With DFT-r2SCAN, we obtain for an excess bromine atom in a-Ti37Al27C36 (in one cell, at the highest saddle of the easiest endless path, with nearby atoms Ti 2.43, Al 2.45, Al 2.52, Ti 2.77 Å away) (remark: a learned potential made the glass) a rough estimate of the partial volume of bromine of 25.0 Å³ and a greatest distance moved by a host atom (one of the aluminum atoms) of 1.22 angstrom. With binary-encounter-Bethe (BEB) theory on G0W0 levels//ωB97X-D3(BJ), we obtain for gaseous WHF5 (name: pentafluorohydridotungsten) (remark: not checked against measurements) a total ionisation cross section σ_ion for 200 eV electrons of 9.39 Å², a total ionisation cross section σ_ion for 500 eV electrons of 6.24 Å² and a total ionisation cross section σ_ion for 1000 eV electrons of 3.98 Å².